DFT results

Within PBEsol, a slab cut parallel to the (110) plane of CrRh4 (film thickness ~13 Å, {210}-oriented with respect to the parent cubic axes, Cu in place of the outermost Rh) is found to have a net magnetic moment μ of 0.34 μB/atom.
Within LDA, a sheet of CuF3 (C2/m) (2 layers) is found to have a net magnetic moment μ of 0.50 μB/atom.
A slab cut parallel to the (001) plane of BaY3Ru (thickness ≈ 13 Å, indices referred to the ordered cell, Ca substituted for the outermost Ba) was studied in PBEsol, where its net magnetic moment μ equals 0.07 μB/atom.
DyNi2Ge2 (I4/mmm) was studied in r2SCAN, where its net magnetic moment μ equals 0.97 μB/atom.
The (111) surface of Cs2MnBr6 (Fm-3m) (12.2 Å film) was studied in HISS, where its net magnetic moment μ equals 0.33 μB/atom.
Within r²SCAN+rVV10, a (010) slab of Fe2CoNi3 (Cmmm) (slab thickness = 15.7 Å) is found to have a net magnetic moment μ of 1.67 μB/atom.
NdNiSb2 (P4/nmm) was studied in HSE06, where its net magnetic moment μ equals 0.78 μB/atom.
Within LDA, CeMnFeGe2 (I-4m2) is found to have a net magnetic moment μ of 0.46 μB/atom.